wurtzite ZnO (P63mc, No. 186), uniaxial strain ∥ [11-20]: +2%, transverse dimensions constant / DFT (PBE) / lowest optical phonon at the zone centre (negative if imaginary) 89.64 cm⁻¹
trigonal Cd2AsI (P3m1, No. 156), [0001]–[1-100] shear strain: +4.5% / PET-OMAD-S+D3(BJ) (machine-learned potential) / lowest optical phonon at the zone centre (negative if imaginary) 32.57 cm⁻¹
Zn2PCl (P-6m2) / SevenNet-l3i5 (machine-learned potential) / lowest optical phonon at the zone centre (negative if imaginary) -197.4 cm⁻¹
rhombohedral CdZn2Al2O6 (R3m, No. 160) / SevenNet-0 (machine-learned potential) / lowest optical phonon at the zone centre (negative if imaginary) 47.51 cm⁻¹
rhombohedral ordered MgSn0.5Si0.5O3 (R3, No. 146), in the unit cell of Mg2GeSiO6 / DFT (PBE) / lowest optical phonon at the zone centre (negative if imaginary) 202.8 cm⁻¹
Li2TaSe2 (P-4m2) / SevenNet-0 (machine-learned potential) / lowest optical phonon at the zone centre (negative if imaginary) 60.59 cm⁻¹
TiMnO4 (Pmn21) / CHGNet 0.3.0 (machine-learned potential) (remark: not the ground state) / lowest optical phonon at the zone centre (negative if imaginary) -85.23 cm⁻¹
tetragonal InSnTe2 (P4/mmm, No. 123), -0.5% isotropic strain within the (001) plane / DFT-LDA / lowest optical phonon at the zone centre (negative if imaginary) 36.07 cm⁻¹